## Hf2Sn (I4/mmm), (001) surface, 9.6 Å film
vdW-DF-C09 results
theoretical E_gap: 0.00 eV

## tetragonal W2CoPt4Cu intermetallic (#123), neutral W-on-Cu antisite defect, 32 atoms per supercell
r2SCAN meta-GGA results
average displacement of first-nearest-neighbor atoms away from the defect site: 0.007 angstrom
largest displacement of a host atom: 0.044 angstrom

## tetragonal BaCaPb intermetallic (#129), (101) face, t_film = 17.8 Å
HISS results
remark: doubtful: the gap is so narrow that the bands may be crossed or inverted
theoretical smallest valence-to-conduction band gap at the same k-point: 0.237 eV

## MgAg6Al (P-6m2)
vdW-DF2 results
remark: doubtful
D(E) averaged from about 0.4 eV below to about 0.4 eV above EF: 0.317 states/eV per atom

## cubic ScRhCuAl intermetallic (#216), (110) face, t_film = 6.5 Å
HSE06 hybrid DFT results
theoretical E_gap: 0.00 eV

## monoclinic Sc4Ir2In intermetallic (#12)
DFT (PBEsol) results
atomic volume: 19.4 A^3/atom

## monoclinic Y2NiGe (yttrium nickel germanide) (#11), (010) face, t_film = 4.1 Å
r2SCAN meta-GGA results
IP: 3.01 eV

## monoclinic As3PTe6 (#8)
rVV10 results
GH: 19.02 GPa
Young's modulus E in the Hill approximation: 47.72 GPa
highest Γ-point phonon frequency of the simulation cell: 233.1 cm^-1
alloy formation enthalpy from the R-3m parent compounds As2Te3 and P2Te3: -2.655 meV/atom
νH: 0.255

## Zr3Pt2PdZn3 (P-62m), (10-10) surface, 18.6 Å film
DFT-LDA results
work function φ: 3.82 eV

## monoclinic TaMoCo4 intermetallic (#12), neutral Mo-on-Co antisite defect (site 1 of 3), 36-atom supercell, referenced to the pure elements
PET-OMat-S (machine-learned potential) results
defect formation energy: 0.63 eV

## tetragonal germanium disulphide (GeS2) (#137), Li-on-Ge substitution, on 1 of 8 sublattice sites
rev-vdW-DF2 results
optical reflectivity at a wavelength of 589 nm: 23.41 %
refractive index at 589 nm: 2.815
refractive index at 193 nm: 1.987

## orthorhombic silver indium ditelluride (AgInTe2) (#33), Pb-on-In substitution, on 1 of 8 sublattice sites
TM results
total spin magnetic moment of the cell: 0.925 Bohr magnetons
highest spin magnetic moment among all atomic sites: 0.103 Bohr magnetons

## orthorhombic ordered Sc0.8Ga0.2N (#71)
MACE-MPA-0+D3(BJ) (machine-learned potential) results
GH: 143.3 GPa
Young's modulus E in the Hill approximation: 351.6 GPa
νH: 0.226
vL (polycrystal): 9.106 km/s
shear sound speed (polycrystalline): 5.416 km/s
Debye temperature ΘD from the average sound velocity: 806.2 K

## trigonal Hf2NiCu3Ga2 intermetallic (#156), (11-20) face, t_film = 4.1 Å
DFT (PBEsol) results
surface energy σ: 1.87 J m-2

## scheelite-type CaMoO4 (I41/a), Pd substituting for Mo, 1 in 4
mBEEF results
remark: doubtful: it includes the strain energy of another functional's geometry
ΔE_sub: 11.00 eV

## monoclinic CaMg2Co9 intermetallic (#12), Zn-on-Mg substitution, on 1 of 6 sublattice sites
DFT (PBEsol) results
ΔE_sub: 0.32 eV

## TaNb4Ga3 (I4/mcm), (101) surface, 6.8 Å film
r2SCAN meta-GGA results
remark: doubtful: the average over energy may be far from the value at the Fermi level itself, and can even change the other way
D(E) averaged from about 0.2 eV below to about 0.2 eV above EF: 0.806 states/eV per atom

## orthorhombic MgVO3 (magnesium vanadium oxide) (#63), (010) face, t_film = 5.1 Å
DFT-LDA results
remark: doubtful: it includes the strain energy of another functional's geometry
surface energy σ: 0.91 J m-2

## Au2AgSn (P4/mmm), neutral Au vacancy, 32-atom cell, from the pure elements
PET-OMat-S (machine-learned potential) results
defect formation energy: 0.55 eV

## tetragonal CuHf2Bi3 intermetallic (#115), neutral vacancy on the Bi sublattice (5-fold site), 24 atoms per supercell
r2SCAN meta-GGA results
average displacement of first-nearest-neighbor atoms away from the defect site: 0.154 angstrom
largest displacement of a host atom: 0.495 angstrom

## tetragonal YbRu2Ge2 (ytterbium ruthenium germanide) (#139), Fe-on-Ru substitution, on 1 of 10 sublattice sites
MGGAC results
remark: 4f moments left out
D(E) averaged from about 0.4 eV below to about 0.4 eV above EF: 0.513 states/eV per atom
spin polarization near EF: -6.89 %
total spin magnetic moment of the cell: 2.508 Bohr magnetons
highest spin magnetic moment among all atomic sites: 2.620 Bohr magnetons

## gersdorffite (nickel arsenide sulfide) (#198), neutral vacancy on the Ni sublattice, 24-atom supercell, referenced to the pure elements
DFT (PBEsol) results
defect formation energy: 1.92 eV

## rhombohedral Na4BaAs2 (sodium barium arsenide) (#166)
r2SCAN-L results
theoretical largest eigenvalue gap in the neighborhood of the Fermi level: 0.951 eV
theoretical HOMO-LUMO gap: 0.951 eV

## copper metagermanate (CuGeO3), 2D slab
GAM results
highest spin magnetic moment among all atomic sites: 0.552 Bohr magnetons